Calculated properties

| Compound | Symmetry | Case | Functional | Result |
|---|---|---|---|---|
| TiCuGa2 | P4/mmm | - | DFT (r2SCAN) | formation energy -0.40 eV/atom |
| In3GaSeS3 | Pm | -2% biaxial strain in the (001) plane | hybrid DFT (HSE06) | computed band gap 2.46 eV |
| InGaS2Te | Cc | - | hybrid DFT (HSE06) | computed band gap 2.36 eV |
| VPtGa | F-43m | - | vdW-DF3-opt1 | bulk modulus 172 GPa |
| SrCa3S4 | P4/mmm | - | PET-OMat-S (machine-learned potential) | elastic constant C44 31.06 GPa; Poisson's ratio (Hill average) 0.225; longitudinal speed of sound in a polycrystal 6.049 km/s; transverse speed of sound in a polycrystal 3.603 km/s; elastic Debye temperature 408.4 K |
| CrNi4 | I4/m | on the lattice of MoNi4 | hybrid DFT (HSE06) | density of states within about 0.2 eV of the Fermi level 0.669 states/eV per atom |
| SnGeTe4 | P-42c | - | PET-OMat-S (machine-learned potential) | bulk modulus 15 GPa |
| SrCaCdGa | F-43m | - | hybrid DFT (HSE06) | volume 29.1 Å³/atom |
| NbAu | Pmma | on the lattice of NbPt | DFT (PBEsol) | lowest optical phonon at the zone centre (negative if imaginary) 90.93 cm⁻¹ |
| HfMo | Cmme | on the lattice of TiMo | DFT (r2SCAN) | mean distance to the nearest neighbour 2.627 Å; mean distance from the Hf site to its 14 nearest neighbours 3.007 Å |
| Sr2Si3Ge | Pmm2 | - | AM05 | density of states within about 0.2 eV of the Fermi level 0.376 states/eV per atom |
| LaHfP2 | R-3m | - | hybrid DFT (HSE06) | volume 21.9 Å³/atom |